Computed values

According to SCAN, a neutral Re interstitial (Re_i) in Re (P63/mmc) (36 atoms per supercell, pure elements as reference) (remark: doubtful: it includes the strain energy of another functional's geometry) has a formation energy E_f of 5.41 eV. According to r²SCAN+rVV10, a neutral I vacancy in FeI2 (P-3m1) (24-atom cell, I-rich) (remark: doubtful: it includes the strain energy of another functional's geometry) has a formation energy E_f of 1.51 eV.